η2-AlCu in C2/m, (100) surface, 18.7 Å film
functional: r2SCAN
remark: doubtful: it includes the strain energy of another functional's geometry
E_surf: 1.52 J/m²

SnSiGe2S8 in No. 5
functional: PET-OMat-S (machine-learned potential)
G_VRH: 13.42 GPa
E_Hill: 31.96 GPa
highest Gamma-point phonon wavenumber of the calculated cell: 538.6 cm⁻¹
mixing energy relative to SiGe3S8 and Sn3SiS8 in the C2 structure: 3.073 meV/atom
Voigt-Reuss-Hill Poisson ratio ν_VRH: 0.191
polycrystalline longitudinal elastic wave velocity v_l: 3.449 km s⁻¹

NaMo3S3 in No. 176, (0001) surface, 8.9 Å thick layer
functional: PBE
E_surf: 0.95 J/m²

SiSSe in No. 1, substitutional phosphorus on the selenium site (site 1 of 4), dopant: P, 12.5%
functional: HSE06@PBE
computed largest E_g near the Fermi energy: 1.596 eV
computed E_LUMO − E_HOMO: 1.418 eV
cell spin magnetic moment: 1 μB
maximum site-projected spin moment: 0.260 μB

NaCl-type yttrium arsenide, neutral yttrium interstitial, in the yttrium-rich limit, using a cell of 32 atoms
functional: PBEsol
ΔE_f: 3.85 eV

Tb3Al in No. 221
functional: PBE
V/N: 26.6 Å^3/atom

ScIn2Ga3N6 in Cm
functional: PET-OMat-S (machine-learned potential)
G_VRH: 66.51 GPa
E_Hill: 172.5 GPa
Voigt-Reuss-Hill Poisson ratio ν_VRH: 0.297
polycrystalline longitudinal elastic wave velocity v_l: 6.318 km s⁻¹
v_t (polycrystal): 3.396 km s⁻¹
Debye temperature from elastic wave velocities: 472.7 K

SnSi7 in No. 6, neutral vacant tin site, -1% biaxial strain in the (001) plane ({10-10} of the parent hexagonal lattice), 32-atom supercell, Sn-rich conditions
functional: PBEsol
ΔE_f: 2.08 eV

BiSbTe3 in No. 12, free-standing 2D crystal, 1 ML
functional: PBE+D3
cleavage energy E_cl: 0.42 J/m²

w-boron nitride in No. 186, (11-20) surface, 10.2 Å thick layer
functional: PBEsol
⟨d_NN⟩: 1.511 Å
height difference between the highest and lowest nuclei in the film: 8.817 Å
minimum atomic pair distance r_min: 1.414 Å

RuIr3O8 in No. 65
functional: LDA
remark: doubtful: it includes the strain energy of another functional's geometry
formation energy: -1.25 eV/atom

Hf2TiS6 in No. 12
functional: PBE+D3(BJ)
average interlayer spacing: 5.684 Å

AgInS2 in P3m1
functional: PBEsol
lattice parameter a: 4.089 Å
c: 6.661 Å
calculated density: 4.938 g/cm^3
⟨d_NN⟩: 2.453 Å
minimum atomic pair distance r_min: 2.393 Å
expt.: AgInS2 (chalcopyrite, I-42d): density 5 g/cm³ (low-temperature form)

Cu3Au-type HfIr3, neutral iridium-on-hafnium antisite, 32-atom host supercell
functional: PBE
mean outward displacement of first-shell atoms from the defect site: -0.063 Å
maximum host-atom displacement: 0.063 Å

rock-salt InN in Fm-3m, neutral In vacancy, 32-atom cell, N-rich
functional: LDA
remark: doubtful: it includes the strain energy of another functional's geometry
ΔE_f: 3.87 eV

HfZrS4 in No. 11, free-standing 2D crystal, 2 layers thick
functional: HSE06@PBE
computed smallest direct gap: 2.025 eV